DFT results

DFT-r2SCAN predicts that BiAu4Mg5 (P4/mmm) has a bulk modulus of 74 GPa.